Computed values

We ran DFT-r2SCAN on an O atom (bonded to 2 Ga and 1 Zn; 3.78 Å from the defect) at interstitial H (charge -1; as a hydroxyl; nearest metals Zn at 2.4 Å, Zn at 2.4 Å, Zn at 2.6 Å, Zn at 2.7 Å and Zn at 3.2 Å) in a-Ga-Zn-O (cation ratio Ga:Zn = 1:1) (remark: such values missed their lab check; a learned potential made the glass; metals trap two of the electrons; includes a lasting rearrangement of the glass) and found that its quadrupole coupling C_Q of ¹⁷O is 5.87 MHz and its field-gradient asymmetry η is 0.79. When an O atom (bonded to 1 In and 2 Ga; 3.99 Å from the defect) at interstitial H (charge -1; as a hydroxyl; nearest metals Ga at 2.6 Å, Ga at 2.7 Å, Ga at 2.8 Å, Ga at 2.9 Å and Ga at 3.0 Å) in a-In-Ga-O (cation ratio In:Ga = 1:5) is calculated with HSE06 on r2SCAN geometries (remark: such values missed their lab check; a learned potential made the glass; metals trap two of the electrons, and in HSE06 such forms are almost never as stable as charge +1; includes a lasting rearrangement of the glass), the quadrupole coupling C_Q of ¹⁷O is 5.31 MHz. We ran DFT-r2SCAN on an O atom (bonded to 1 In and 2 Ga; 2.77 Å from the defect) at interstitial H (charge -1; as H on metal; nearest metals Ga at 1.6 Å, In at 2.0 Å, Ga at 2.7 Å, In at 2.7 Å and Ga at 3.3 Å) in a-In-Ga-O (cation ratio In:Ga = 1:1) (remark: such values missed their lab check; a learned potential made the glass; usually not the lowest form at this charge) and found that its quadrupole coupling C_Q of ¹⁷O is 5.29 MHz and its field-gradient asymmetry η is 0.63. When an O atom (bonded to 3 Ga at 1.86 to 1.91 Å) in a-In-Ga-O (cation ratio In:Ga = 1:2) (melt-quench model no. 3, without defects) is calculated with HSE06 on r2SCAN geometries (remark: such values missed their lab check; a learned potential made the glass), the quadrupole coupling C_Q of ¹⁷O is 4.56 MHz. We ran DFT-r2SCAN on an O atom (bonded to 3 In and 1 Ga; 3.56 Å from the defect) at an O vacancy holding one H (charge +1; as H on metal; the missing O was bonded to 3 In and 1 Ga; nearest metals Ga at 1.8 Å, In at 2.2 Å, In at 2.3 Å, In at 2.8 Å and Ga at 3.4 Å) in a-In-Ga-O (cation ratio In:Ga = 3:1) (remark: such values missed their lab check; a learned potential made the glass) and found that its quadrupole coupling C_Q of ¹⁷O is 2.57 MHz and its field-gradient asymmetry η is 0.20. We ran DFT-r2SCAN on an O atom (bonded to 2 Ga and 2 Zn; 3.20 Å from the defect) at interstitial H (charge +1; as a hydroxyl; nearest metals Ga at 2.3 Å, Zn at 2.4 Å, Zn at 2.8 Å, Ga at 3.0 Å and Ga at 3.3 Å) in amorphous Ga-Zn oxide (Ga:Zn = 5:1) (remark: such values missed their lab check; a learned potential made the glass) and found that its quadrupole coupling C_Q of ¹⁷O is -2.90 MHz and its field-gradient asymmetry η is 0.60. When an O atom (bonded to 1 In and 3 Ga; 3.37 Å from the defect) at an O vacancy holding one H (charge -1; as H on metal; the missing O was bonded to 1 In, 2 Ga and 1 Zn; nearest metals In at 1.6 Å, Ga at 2.0 Å, Ga at 2.1 Å, Zn at 2.7 Å and Ga at 3.5 Å) in amorphous In-Ga-Zn-O (In:Ga:Zn = 2:3:1) is calculated with DFT-r2SCAN (remark: such values missed their lab check; a learned potential made the glass; it may ionize in a larger cell; metals trap two of the electrons, and in HSE06 such forms are almost never as stable as charge +1; the sign means little, as η is near 1), the quadrupole coupling C_Q of ¹⁷O is 2.17 MHz and the field-gradient asymmetry η is 0.98. When an O atom (bonded to 4 Zn; 2.40 Å from the defect) at interstitial H (charge -1; as H on metal; nearest metals Zn at 1.6 Å, In at 1.9 Å, Zn at 2.4 Å, Zn at 2.5 Å and Ga at 2.9 Å) in amorphous In-Ga-Zn oxide (In:Ga:Zn = 2:1:3) is calculated with DFT-r2SCAN (remark: such values missed their lab check; a learned potential made the glass; usually not the lowest form at this charge), the quadrupole coupling C_Q of ¹⁷O is -3.16 MHz and the field-gradient asymmetry η is 0.17. We ran LAK on r2SCAN geometries on an O atom (bonded to 1 In and 3 Zn; 3.58 Å from the defect) at an O vacancy holding one H (charge +1; as H on metal; the missing O was bonded to 1 In and 3 Zn; nearest metals Zn at 1.9 Å, Zn at 2.0 Å, In at 2.3 Å, Zn at 2.6 Å and Zn at 3.4 Å) in a-In-Zn-O (cation ratio In:Zn = 1:2) (remark: such values missed their lab check; a learned potential made the glass) and found that its quadrupole coupling C_Q of ¹⁷O is -2.84 MHz. When an O atom (bonded to 2 In and 2 Ga; 2.57 Å from the defect) at an O vacancy holding one H (charge +1; as H on metal; the missing O was bonded to 3 In; nearest metals In at 2.1 Å, In at 2.3 Å, In at 2.5 Å, In at 3.1 Å and In at 3.2 Å) in amorphous In-Ga-Zn-O (In:Ga:Zn = 4:1:1) is calculated with DFT-r2SCAN (remark: such values missed their lab check; a learned potential made the glass), the quadrupole coupling C_Q of ¹⁷O is -3.29 MHz and the field-gradient asymmetry η is 0.73. We ran HSE06 on r2SCAN geometries on an O atom (neighbours Ga at 1.86 Å (which has 4 O), Ga at 1.90 Å (4 O), Zn at 2.08 Å (5 O); 2.82 Å from the defect) at an O vacancy holding one H (charge +1; as H on metal; the missing O was bonded to 2 Ga and 1 Zn; nearest metals Ga at 1.8 Å, Zn at 2.0 Å, Ga at 2.8 Å, Zn at 3.3 Å and Ga at 3.5 Å) in amorphous In-Ga-Zn oxide (In:Ga:Zn = 1:3:2) (remark: such values missed their lab check; a learned potential made the glass; includes a lasting rearrangement of the glass) and found that its quadrupole coupling C_Q of ¹⁷O is 6.12 MHz and its field-gradient asymmetry η is 0.39. We ran DFT-r2SCAN on an O atom (bonded to 2 In and 2 Zn at 2.00 to 2.19 Å) in a-In-Zn-O (cation ratio In:Zn = 2:1) (melt-quench model no. 4, without defects) (remark: such values missed their lab check; a learned potential made the glass; the sign means little, as η is near 1) and found that its quadrupole coupling C_Q of ¹⁷O is -2.39 MHz and its field-gradient asymmetry η is 0.92.